compound  case  method  remark  change in electron barrier height at the top interface relative to the stoichiometric interface [eV]
ferroelectric o-phase (Pca21) Hf0.5Zr0.5O2 (001) layer between two grounded Mo (110) contacts  8 cation planes thick, ordered alloy, bcc Mo strained to fit the film, abrupt single-domain model, polarization counted from cubic fluorite, with 1/2 O removed for each outermost cation at its top interface, polarized away from the top interface  RPBE on r²SCAN+rVV10 geometries  not checked against measurements  -0.13
ferroelectric o-phase (Pca21) Hf0.5Zr0.5O2 (001) layer between two grounded W (110) contacts  8 cation planes thick, ordered alloy, bcc W strained to fit the film, abrupt single-domain model, polarization counted from cubic fluorite, with 1 O removed for each outermost cation at its top interface, polarized toward the top interface  LDA on r²SCAN+rVV10 geometries  not checked against measurements  -1.21
ferroelectric o-phase (Pca21) Hf0.5Zr0.5O2 (111) layer between two grounded Ru (0001) contacts  6 cation planes thick, ordered alloy, hcp Ru strained to fit the film, abrupt single-domain model, polarization counted from cubic fluorite, with Si in place of all the outermost cations at its top interface, polarized toward the top interface  LDA on r²SCAN+rVV10 geometries  not checked against measurements; the film became distorted at an interface  0.25